formula & space group & theory & remark & ΔH$_f$ [eV per atom] \\
\hline
InAg$_4$La & F$\bar{4}$3m, No. 216 & DFT-r2SCAN & - & -0.29 \\
BaAl2Se4 & Cccm & AM05 & doubtful: it includes the strain energy of another functional's geometry & -1.28 \\
AlB$_4$P$_4$Sb & Imm2, No. 44 & DFT-HSE06 & doubtful: it includes the strain energy of another functional's geometry & -0.18 \\
Bi$_2$Mg$_2$NaRb & P4mm, No. 99 & DFT-PBEsol & - & -0.44 \\
Sr$_3$BaRa$_2$Se$_6$ & Cm, No. 8 & DFT-r2SCAN & - & -2.31 \\
Co$_4$La$_2$SbAs$_3$ & Amm2, No. 38 & WC & doubtful: it includes the strain energy of another functional's geometry & -0.63 \\
Cu$_2$Pt$_2$AsPS$_4$ & Cm, No. 8 & DFT-r2SCAN & - & -0.53 \\
Al$_2$B$_4$As$_5$P & Cm, No. 8 & DFT (LDA) & doubtful: it includes the strain energy of another functional's geometry & 0.00 \\
AlIn$_2$Sb$_3$ & Cm, No. 8 & AM05 & doubtful: it includes the strain energy of another functional's geometry & -0.08 \\
SnSi$_5$ & Imm2, No. 44 & DFT-r2SCAN & - & 0.07 \\
ordered W$_{0.5}$Mo$_{0.5}$Rh & P4/mmm, No. 123 & RPA@r2SCAN & - & -0.16 \\
CuAg$_2$SbTe$_4$ & I$\bar{4}$2m, No. 121 & DFT-PBEsol & - & 0.03 \\
Mg$_2$BaO$_3$ & P$\bar{3}$m1, No. 164 & DFT-PBEsol & - & -2.40 \\
AlZnMg & P$\bar{6}$2m, No. 189 & DFT-PBEsol & - & -0.06 \\
SnGeSi$_4$ & Imm2, No. 44 & DFT (LDA) & - & 0.09 \\
Be$_4$HgS$_2$Te$_3$ & R3m, No. 160 & MS0 & doubtful: it includes the strain energy of another functional's geometry & -0.51 \\